* dissociation of adsorbed acac into adsorbed CH3C(O)CHC(CH2)O and H on Rh(211), acac: acetylacetonate: optB88-vdW//rev-vdW-DF2 (remark: not checked against measurements) reaction energy at infinite separation of the adsorbed species -0.15 eV
* hydroxylated monoclinic HfO2(-111), with 2.3 terminal OH and 2.3 bridging OH per nm², C atom (bonded to H, 2 C and Ru; one of 4 alike) of intact adsorbed tricarbonyl(1,3-cyclohexadiene)ruthenium, coverage 0.76 per nm²: PBEsol ΔSCF on r2SCAN+rVV10 geometries (remark: not checked against measurements) core-level C 1s binding-energy shift (relative to C bonded to H, 2 C and Ru in gaseous Ru(chd)(CO)3, 1.43, 1.51 and 2.22 Å from its heavy neighbours) -0.25 eV
* bare CoSi2(111), ending in a Si-Co-Si trilayer, reaction Hf(NMe2)4 → Hf(NMe2)3* + NMe2* (Hf(NMe2)4 = tetrakis(dimethylamido)hafnium), 1.10 nm² cell, gas at 10 Pa: transition-state theory on optB88-vdW//r2SCAN+rVV10 (remark: r2SCAN+rVV10 missed its lab check on sticking probabilities; crowded by its periodic images; the product can fall back, so it assumes a further step that takes 1 s) log10 of the net rate per site in s⁻¹ at 150 °C, ignoring competing reactions -3.4, log10 of the net rate per site in s⁻¹ at 250 °C, ignoring competing reactions -2.7, log10 of the net rate per site in s⁻¹ at 350 °C, ignoring competing reactions -2.3, log10 of the net rate per site in s⁻¹ at 450 °C, ignoring competing reactions -2.8
* gas-phase dissociative ionization e⁻ + TiCp2 → TiCp + Cp⁺ + 2 e⁻: PBE0-D3(BJ)//ωB97X-D3(BJ) (remark: not checked against measurements; a ground state's spin is unsure) 0 K thermochemical limit for the reaction 12.97 eV